r²SCAN+U+rVV10 gives monoclinic Cs2CaCrI6 (space group C2/m) an E_hull of 12 meV/atom, a mass per unit volume of 4.41 g cm⁻³ and a DFT+SOC formation energy of -1.441 eV/atom.
r²SCAN+rVV10 gives monoclinic Hg4Br (space group C2/m) an electronic DOS at the Fermi energy of 0.23 per eV per atom.
DFT (r2SCAN) gives monoclinic Ba3Zn5 (space group C2/m) an orbital-resolved DOS at E_F for Ba 5d (eV⁻¹ per Ba atom) of 0.88 and an orbital-resolved DOS at E_F for Zn 3d (eV⁻¹ per Zn atom) of 0.006.
hybrid DFT (HSE06) gives hexagonal MgO (space group P63mc) a computed energy band gap of 5.24 eV. As measured, MgO (rock-salt, Fm-3m) has a band gap of 7.8 eV (approximate).
DFT (r2SCAN) gives Cs2MgSn (space group Cmcm) a m_e* (DOS) of 0.53 m0, a N_c at room temperature of 9.8e+18 per cm³, an energy difference between the first and second conduction bands of 0.10 eV, a hole eff. mass of 2.3 m0, a m*_DOS,h of 3.1 m0 and a hole effective density of states (Nv) at room temperature of 1.3e+20 per cm³.
DFT (r2SCAN) gives KSbBrF3 (space group P-1) an electron band mass of 0.90 m0.
DFT (r2SCAN) gives orthorhombic Pt2Cu3Zn (space group Cmmm) a D(E_F) with spin-orbit interaction of 0.32 per eV per atom and a cohesive energy with SOC of 4.17 eV/atom.
r²SCAN+rVV10 predicts that orthorhombic KIO2Cl2 (space group Cmcm) has an I quadrupolar coupling magnitude of 893 MHz, a highest I NQR frequency of 258 MHz, a zz component of the Cl electric-field-gradient tensor in its principal axis system of 18.7 ×10²¹ V/m², a (V_xx − V_yy)/V_zz at the Cl site of 0.03, a Cl quadrupolar coupling magnitude of 36.9 MHz and a highest Cl NQR frequency of 18.5 MHz.
DFT (r2SCAN) predicts that the 121Sb Mössbauer effect in rhombohedral FePd3Sb8 (space group R-3) has an average isomer shift relative to InSb of -1.08 mm/s.
r²SCAN shifted to the HSE06 gap gives tetragonal FrSr2Nb3O10 (space group P4/mmm) a refractive index at 589 nm (E ⊥ c) of 2.09 and an index of refraction for c-polarized light (589 nm) of 2.13.
hybrid DFT (HSE06) gives monoclinic Tl2PuTe3 (space group C2/m) a computed energy band gap of 0.00 eV.
DFT (r2SCAN) predicts that Zr4AsP2 (space group Cmcm) has an optical dielectric constant (real part, 633 nm) of -0.87 and an imaginary dielectric function ε_2(633 nm) of 17.
DFT (r2SCAN) gives orthorhombic Sc3Mg13 (space group Amm2) an electronic DOS at the Fermi energy of 0.66 per eV per atom.
DFT (r2SCAN) gives monoclinic AlPO4·2H2O (space group P21/c) a mass per unit volume of 2.52 g cm⁻³. Experimentally, it has a density of 2.54 g/cm³ (metavariscite).
DFT (r2SCAN) predicts that monoclinic Na3HfV2S6 (space group C2/m) has a Hf 5d electron count per atom (filled states) of 2.6, a V 3d electron count per atom (filled states) of 3.7, a normalized first moment of the occupied V 3d projected density of states about the VBM of -1.54 eV, a S 3p electron count per atom (filled states) of 4.9 and a normalized first moment of the occupied S 3p projected density of states about the VBM of -3.31 eV.
DFT (r2SCAN) gives Sc4NiIrCu2 (space group R-3m) a Sc 3d electron count per atom (filled states) of 1.9, a DOS-weighted average of E − E_F over occupied Sc 3d states of -2.24 eV, a Ni 3d electron count per atom (filled states) of 8.9, a DOS-weighted average of E − E_F over occupied Ni 3d states of -1.97 eV, an Ir 5d electron count per atom (filled states) of 8.1 and a DOS-weighted average of E − E_F over occupied Ir 5d states of -2.97 eV.